{"compound": "NpP2ClO8", "space_group": "No. 12", "method": "r²SCAN", "largest spin magnetic moment in an atom-centered sphere [Bohr magnetons]": 1.82}
{"compound": "TaMnPt14", "space_group": "P4/mmm", "method": "r²SCAN", "largest spin magnetic moment in an atom-centered sphere [Bohr magnetons]": 4.06}
{"compound": "MnInBr3", "space_group": "No. 62", "method": "r2SCAN+U+rVV10", "largest spin magnetic moment in an atom-centered sphere [Bohr magnetons]": 4.52, "average spin splitting in the highest 1 eV of occupied states [eV]": 0.008, "average spin splitting in the lowest 1 eV of unoccupied states [eV]": 0.005, "min E(other magnetic orders) − min E(altermagnetic orders) [meV per magnetic atom]": 0.2}
{"compound": "BaCo2V2O8", "space_group": "No. 142", "method": "r2SCAN+U", "largest spin magnetic moment in an atom-centered sphere [Bohr magnetons]": 2.59, "average spin splitting in the highest 1 eV of occupied states [eV]": 0.017, "average spin splitting in the lowest 1 eV of unoccupied states [eV]": 0.013, "min E(other magnetic orders) − min E(altermagnetic orders) [meV per magnetic atom]": 0.1}
{"compound": "Ra2NbMoO6", "space_group": "No. 225", "method": "r2SCAN+U", "largest spin magnetic moment in an atom-centered sphere [Bohr magnetons]": 1.71}
{"compound": "Sr2Mn2O4Te", "space_group": "No. 62", "method": "r²SCAN", "largest spin magnetic moment in an atom-centered sphere [Bohr magnetons]": 3.11, "min E(other magnetic orders) − min E(altermagnetic orders) [meV per magnetic atom]": -44}
{"compound": "Zr2FePd9", "space_group": "No. 123", "method": "r²SCAN", "largest spin magnetic moment in an atom-centered sphere [Bohr magnetons]": 3.66}
{"compound": "NaAgTcCl6", "space_group": "P-31c", "method": "r²SCAN", "largest spin magnetic moment in an atom-centered sphere [Bohr magnetons]": 2.06}